Calculations on tetragonal BaCN$_{2}$ with G0W0 from r2SCAN (with r2SCAN's spin-orbit coupling added) yield a computed least direct gap by G0W0 with spin-orbit coupling of 4.84 eV and a computed excess of the least direct gap over the band gap by G0W0 with spin-orbit coupling of 0.16 eV.
Calculations on RbMgPS$_{4}$ [I222, orthorhombic] with G0W0 from r2SCAN (with r2SCAN's spin-orbit coupling added) yield a computed least direct gap by G0W0 with spin-orbit coupling of 5.21 eV and a computed excess of the least direct gap over the band gap by G0W0 with spin-orbit coupling of 0.00 eV.
With G0W0 from r2SCAN (with r2SCAN's spin-orbit coupling added), we obtain for KSnF$_{3}$ [R3c, rhombohedral] a computed least direct gap by G0W0 with spin-orbit coupling of 7.24 eV and a computed excess of the least direct gap over the band gap by G0W0 with spin-orbit coupling of 0.21 eV.
Calculations on AgTeO$_{2}$(NO$_{3}$) [Pbcn, orthorhombic] with G0W0 from r2SCAN (with r2SCAN's spin-orbit coupling added) yield a computed least direct gap by G0W0 with spin-orbit coupling of 3.88 eV and a computed excess of the least direct gap over the band gap by G0W0 with spin-orbit coupling of 0.00 eV.
Calculations on Tl4SrV2O8 [C2] with G0W0 from r2SCAN (with r2SCAN's spin-orbit coupling added) yield a computed least direct gap by G0W0 with spin-orbit coupling of 3.91 eV and a computed excess of the least direct gap over the band gap by G0W0 with spin-orbit coupling of 0.06 eV.
With G0W0 from r2SCAN (with r2SCAN's spin-orbit coupling added), we obtain for wulfenite (PbMoO4) [I41/a] a computed least direct gap by G0W0 with spin-orbit coupling of 4.37 eV and a computed excess of the least direct gap over the band gap by G0W0 with spin-orbit coupling of 0.12 eV.
Calculations on ordered Sr$_{0.5}$Ca$_{0.5}$TiO$_{3}$ [Ama2, orthorhombic] with G0W0 from r2SCAN (with r2SCAN's spin-orbit coupling added) yield a computed least direct gap by G0W0 with spin-orbit coupling of 3.92 eV and a computed excess of the least direct gap over the band gap by G0W0 with spin-orbit coupling of 0.00 eV.
Calculations on CaHTeI [Pmn2$_{1}$, orthorhombic] with G0W0 from r2SCAN (with r2SCAN's spin-orbit coupling added) yield a computed least direct gap by G0W0 with spin-orbit coupling of 4.89 eV and a computed excess of the least direct gap over the band gap by G0W0 with spin-orbit coupling of 0.00 eV.
With G0W0 from r2SCAN (with r2SCAN's spin-orbit coupling added), we obtain for cubic perovskite CsHgF$_{3}$ a computed least direct gap by G0W0 with spin-orbit coupling of 5.81 eV and a computed excess of the least direct gap over the band gap by G0W0 with spin-orbit coupling of 2.48 eV.
With G0W0 from r2SCAN (with r2SCAN's spin-orbit coupling added), we obtain for AgScS2 [C2221] a computed least direct gap by G0W0 with spin-orbit coupling of 2.55 eV and a computed excess of the least direct gap over the band gap by G0W0 with spin-orbit coupling of 0.33 eV.
With G0W0 from r2SCAN (with r2SCAN's spin-orbit coupling added), we obtain for MgZn$_{2}$TeO$_{6}$ [R3, rhombohedral] a computed least direct gap by G0W0 with spin-orbit coupling of 4.65 eV and a computed excess of the least direct gap over the band gap by G0W0 with spin-orbit coupling of 0.03 eV.
Calculations on Cs3RbKI5 [R3m] with G0W0 from r2SCAN (with r2SCAN's spin-orbit coupling added) yield a computed least direct gap by G0W0 with spin-orbit coupling of 5.91 eV and a computed excess of the least direct gap over the band gap by G0W0 with spin-orbit coupling of 0.00 eV.